[r²SCAN] LaNi2H6 (P6/mmm, #191): magnetization M = 0.00 μ_B/atom
[r2SCAN+rVV10] TlSb4F13 (I-4, #82): magnetization M = 0.00 μ_B/atom
[r2SCAN+rVV10] Na2LiAlAs2 (Ibam): magnetization M = 0.00 μ_B/atom
[r²SCAN] Mg2Ni5ZnB (I4/mmm): magnetization M = 0.00 μ_B/atom